Simulation summary

Q: What does r²SCAN ΔSCF on r²SCAN+rVV10 geometries give for a surface Si atom (bonded to H and 2 Si, and to O of the adsorbate; 0.1 Å above the adsorbate-free surface's top heavy atom; one of 2 alike) beside reacted H2O2 (split into O (on Si) and H2O (with no bond to the surface)) on Si(100)-(2×1):H with H–Si–Si–H dimers (coverage 0.85 per nm²) (remark: other products may be lower)?
A: The Si 2p3/2 core-electron binding energy (CEBE) from the adsorbate-free substrate's vacuum level on a scale anchored to one measured line is 105.10 eV, the Si 2p3/2 relative binding energy (substrate line set to zero) is 1.25 eV, the Si 2p3/2 XPS shift due to initial-state effects, measured from the substrate's own peak is 0.59 eV and the Si 2p3/2 final-state shift vs. the substrate line is 0.66 eV.

Task: estimate the r²SCAN ΔSCF on r²SCAN+rVV10 geometries result for a Si atom (in SiH2; bonded to 2 H, and to 2 O of the surface) of the adsorbed product of the step O-H* + O-SiH2I* → (O)2SiH2* + HI (earlier: SiH2I2 binds at O-H and loses I as HI) on SiO₂ (amorphous, 4.1 surface OH per nm²) (coverage 0.69 per nm²) (remark: its lab check passed, but had no case like this; one small patch, and a learned potential made the glass; the surface is metastable, as it has a lower form; the product may have lower forms).
Answer: Si 2p3/2 core-electron binding energy (CEBE) from the adsorbate-free substrate's vacuum level on a scale anchored to one measured line 108.22 eV, Si 2p3/2 relative binding energy (substrate line set to zero) -0.64 eV, Si 2p3/2 XPS shift due to initial-state effects, measured from the substrate's own peak -0.80 eV and Si 2p3/2 final-state shift vs. the substrate line 0.16 eV